Calculated properties

| crystal | symmetry | theory | result |
|---|---|---|---|
| MgMn$_2$S$_4$ | #10 | r2SCAN shifted to the HSE06 gap | principal index of refraction at λ = 589 nm with vibration direction 42° from c 3.01; n$_b$(589 nm) 3.71; n (λ = 589 nm, E at 44° to a) 3.97 |
| CoMn3O8 | P63mc | r2SCAN+U shifted to the HSE06 gap | refractive index at 589 nm (E ⊥ c) 3.00; n (E ∥ c, λ = 589 nm) 2.97 |
| C$_7$H$_6$ClNS | #2 | r2SCAN+rVV10 | 2p-projected electron count per C site in the occupied bands 2.7; C 2p-band center vs. VBM (occupied states) -5.19 eV; 1s-projected electron count per H site in the occupied bands 0.6; H 1s-band center vs. VBM (occupied states) -6.60 eV; 2p-projected electron count per N site in the occupied bands 3.9; N 2p-band center vs. VBM (occupied states) -6.21 eV |
| ScTi$_2$ | #63 | r2SCAN | Re ε$_r$ at 633 nm wavelength 2.4; imaginary part of the dielectric constant at a wavelength of 633 nm 24 |
| Cs$_5$P$_2$I | #140 | r2SCAN+rVV10 | effective hole mass parallel to the ab plane 0.54 m_e |
| La$_2$Pd$_2$Si | #71 | r2SCAN | minimum Pd–Si interatomic distance 2.69 Å; minimum La–Pd interatomic distance 2.98 Å |
| Ca$_3$Rh$_2$Ag | #123 | r2SCAN | CIELAB lightness 84; color coordinate a* 1; color parameter b* 6; C* (CIELAB color) 6 |
| Y2Al2Sn | Cmmm | r2SCAN | imaginary part of the interband dielectric function at 3 eV 18; imaginary part of the interband dielectric function at 5 eV 7.7 |